Simulation summary

Calculations on Ba2SrHgO4 (space group P2/m) with PBEsol yield a mean atomic volume of 18.8 Å^3/atom.

With PET-OMat-S (machine-learned potential), we obtain for Os4IrCoSi2 (space group P-4m2) a second-order elastic constant C44 of 109.7 GPa, a Poisson's ratio from the Hill-averaged bulk and shear moduli of 0.352, a speed of sound (longitudinal, polycrystalline) of 5.089 km/s, a S-wave velocity of the polycrystalline material of 2.429 km/s and a Debye temperature from elastic constants of 342.0 K.

With Stillinger-Weber (force field), we obtain for CdZn5Se4Te2 (space group P31m) (-1.6% (0001) biaxial strain) a mean atomic volume of 25.0 Å^3/atom.

Calculations on Pt3S2Se2Te2 (space group P3m1) (under uniaxial strain of +3% in the [11-20] direction) with rev-vdW-DF2 yield a mean atomic volume of 21.2 Å^3/atom.

With WC, we obtain for Ba2MnZn2As2O2 (space group I4/mmm) (spins alternating (110) planes) a net magnetic moment μ of 0.00 μB/atom.

Calculations on HfZr3NbN5 (space group Imm2) (+2.25% [001]/[010] shear strain) with r²SCAN yield a DOS near EF (about ±0.2 eV) of 0.352 states/eV per atom, a strain energy Es of 2.233 meV atom⁻¹ and a shear stress σs of 2.670 GPa.

Calculations on Li3Cu3P2S8 (space group P1) with r²SCAN (remark: doubtful) yield a hole effective mass (harmonic mean over directions) of 0.877 m0.

Calculations on TiSi4C4Sn (space group Cm) with r²SCAN yield a mean atomic volume of 13.7 Å^3/atom.

With HSE06, we obtain for LaHfBiO6 (space group P312) a calculated band gap Eg of 3.59 eV.

With MACE-MPA-0 (machine-learned potential), we obtain for Ru2Ni (space group Pnma) an incompressibility of 263 GPa.

Calculations on Cs2SrSnGeTe4 (space group Cm) with r²SCAN yield an E_form of -1.00 eV per atom.

Calculations on Al6PAs5 (space group R3) with r²SCAN yield an E_form of -0.64 eV per atom.

Calculations on C10H10F6IN2P (space group C2/m) with LDA (remark: doubtful: it includes the strain energy of another functional's geometry) yield an E_form of -0.78 eV per atom.

With PBEsol, we obtain for CrV3P4 (space group Pm) (constrained to the CrMn3P4 lattice) a DOS near EF (about ±0.2 eV) of 0.545 states/eV per atom.

With HSE06, we obtain for K2HgSiSSe3 (space group Cm) an E_form of -0.84 eV per atom.

Calculations on VRh2 (space group I4/mmm) with PBEsol yield an incompressibility of 262 GPa.